## Ta3Zr3VBi2 in P-62m
AM05 results
density of states within about 0.2 eV of the Fermi level: 0.950 states/eV per atom

## tetragonal Cr-Rh-Ni compound CrRhNi2 in I-4m2
SOGGA11 results
density of states within about 0.4 eV of the Fermi level: 1.313 states/eV per atom
largest spin moment on one atom: 0.965 μB

## orthorhombic Cr-Ni-Ag-Au compound Cr2Ni2AgAu3 in Fmmm, on the lattice of Cr2Pd2AgAu3
HSE results
remark: doubtful
bulk modulus: 97 GPa

## C6H4F4Br2P2 in P-1
HSE06+D3 results
lattice constant a: 6.038 Å
lattice constant b: 6.583 Å
lattice constant c: 8.722 Å
density: 2.117 g/cm³
mean distance to the nearest neighbour: 1.336 Å
shortest distance from C to its first shell of neighbours: 1.087 Å

## orthorhombic Ga4N2PAs in Pmm2
vdW-DF-cx results
density of states within about 0.2 eV of the Fermi level: 0.067 states/eV per atom

## Pb2MgReO6 in Fm-3m
GGA-PBEsol results
density: 9.645 g/cm³
mean distance to the nearest neighbour: 2.098 Å
lattice constant a: 7.918 Å
mean distance from the Mg site to its 6 nearest neighbours: 2.055 Å

## tetragonal Zr3MoCN3 in P4/mmm
HSE results
volume: 12 Å³/atom

## tetragonal manganese tin germanide MnSnGe in I4mm
SCAN+rVV10 results
density of states within about 0.2 eV of the Fermi level: 0.495 states/eV per atom
mean Fermi velocity: 6.863 10⁵ m/s
spin polarisation near the Fermi level: -8.48 %
largest spin moment on one atom: 3.331 μB

## monoclinic MgV2O2F8 in C2/m, +1% biaxial strain in the (001) plane
rev-vdW-DF2 results
remark: doubtful
hole mass (harmonic mean over directions): 8.920 m_e

## benzene I (C6H6), +0.75% biaxial strain in the (010) plane
r2SCAN+D3(BJ) results
hole mass (harmonic mean over directions): 2.401 m_e
energy relative to the unstrained cell: 0.067 meV/atom
mean in-plane stress, positive in tension: 0.086 GPa

## triclinic zinc copper aluminum telluride ZnCu2Al2Te6 in P1
GGA-PBEsol results
calculated band gap: 0.0 eV

## monoclinic calcium yttrium titanium phosphide CaY2TiP4 in P2/m
MACE-MPA-0 (machine-learned potential) results
formation energy: -1.3 eV/atom